Calculated properties

Pb2HfTiO6 (lead hafnium titanium oxide) (space group Pmm2) (biaxial ε_∥ = +1.6%, (001) plane) was studied in PET-MAD-S 1.6+D3(BJ) (machine-learned potential), where its elastic strain energy equals 5.345 meV per atom and its average of the two in-plane principal stresses (tension taken as positive) equals 3.981 GPa. Within PET-OMat-S (machine-learned potential), As1 Ni2 P1 (space group Amm2) ([010] axis strained uniaxially by +3%) is found to have an elastic strain energy of 4.839 meV per atom and a longitudinal stress in uniaxial tension (+) or compression (−) of 3.952 GPa.